Simulation summary

1. CaZrP₂O₈ in P-3m1: r²SCAN volume 13 Å³ per atom